Simulation summary

compound, system, method, remark, result
amorphous HfO2 with 6.7 OH per nm², "reaction Hf(NEtMe)4 → HfC12H32N4(H)* (in which the surface's O-H bond parts, with what it took from the surface in brackets; Hf(NEtMe)4 = tetrakis(ethylmethylamido)hafnium) at a full inhibitor layer of butanethiol (bound by BuSH + OH* → C4H9S* + H2O; 3.3 per nm²), 1.19 nm² cell, gas at 10 Pa", transition-state theory on rev-vdW-DF2//r2SCAN+rVV10, "not checked against measurements; from a constrained structure, not a true saddle; one patch of a glass that a learned potential made; the top may be a constrained point on the way into the layer; with estimated vibrations", "log kb (base 10, backward reaction, s⁻¹) at 250 °C 1.2"
bare (100) face of TiN, "reaction Ru(tmm)(CO)3 → Ru(tmm)(CO)2* + CO* (Ru(tmm)(CO)3 = tricarbonyl(trimethylenemethane)ruthenium) at a full inhibitor layer of (dimethylamino)dimethyl(octyl)silane (bound by SiMe2(nOct)(NMe2) → SiC12H28N* + ½ H2; 1.1 per nm²), surface cell area 1.78 nm²", rev-vdW-DF2//r2SCAN+rVV10, "not checked against measurements; from a constrained structure, not a true saddle; other bonds change too; the top may be a constrained point on the way into the layer", "apparent activation energy relative to the separated reactants 0.66 eV; reaction barrier from the adsorbed state 1.08 eV; shift of the transition-state energy by the inhibitor, inhibited less uninhibited surface, each at its best site 0.95 eV"
clean W(110) surface, "reaction SiH(NMe2)3 → Si(NMe2)3* + H* (SiH(NMe2)3 = tris(dimethylamino)silane) at a full inhibitor layer of aniline (bound by aniline → C6H6N* + ½ H2; 2.7 per nm²), less one molecule per cell,, surface cell area 1.48 nm²", r2SCAN+rVV10, not checked against measurements, "apparent activation energy relative to the separated reactants -0.64 eV; reaction barrier from the adsorbed state 0.47 eV; ΔE, separated reactants → adsorbed products -1.05 eV"
clean Ru(0001) surface, "tricarbonyl(trimethylenemethane)ruthenium adsorbed on a full inhibitor layer of 1-hexene (bound by BuCHCH2 → C6H11* + ½ H2; 4.4 per nm²), less one molecule per cell,, surface cell area 1.57 nm²", rev-vdW-DF2//r2SCAN+rVV10, not checked against measurements; it binds more strongly between the inhibitors, "energy of molecular adsorption, with negative values meaning bound -0.63 eV"
clean Cu(111) surface, "bis(N,N'-diisopropylacetamidinato)cobalt adsorbed, surface cell area 1.48 nm²", RPBE//r2SCAN+rVV10, "not checked against measurements; a lower, reacted state exists; the adsorbed molecule has a nearly broken bond", "energy of molecular adsorption, with negative values meaning bound 2.18 eV"
a-SiO₂ with a surface OH coverage of 4.1 per nm², "reaction O-H* + Ru(EtCp)2 → O-Ru(EtCp)* + EtCpH (Ru(EtCp)2 = bis(ethylcyclopentadienyl)ruthenium) at a full inhibitor layer of benzotriazole (bound by benzotriazole + OH* → C6H4N3* + H2O; 2.1 per nm²), 1.45 nm² slab cell, gas phase at 10 Pa", transition-state theory on ωB97M-V//r2SCAN+rVV10, not checked against measurements; one patch of a glass that a learned potential made; the separated products may be too high; the slab has a lower form; with estimated vibrations, decadic logarithm of the rate constant for release of the gaseous product from the surface in s⁻¹ at 250 °C 10.2
"amorphous Al2O3 with 7.2 OH per nm², carrying the product of O-H* + RuCpEt(CO)2 → O-RuEt(CO)2* + CpH", "reaction RuEt(CO)2* + H2 → RuH(CO)2* + C2H6, 1.11 nm² cell, gas at 10 Pa", transition-state theory on ωB97M-V//r2SCAN+rVV10, not checked against measurements; a higher saddle may lie on the way; one patch of a glass that a learned potential made; the precursor's own reaction is doubtful; the slab has a lower form, "Arrhenius activation energy of the reaction from the adsorbed state at 250 °C 0.43 eV; log k (base 10, k in s⁻¹) for the surface reaction from the adsorbed state at 250 °C 5.7; log kb (base 10, backward reaction, s⁻¹) at 250 °C 2.4; log10 of the reactive uptake coefficient at 250 °C -7.0"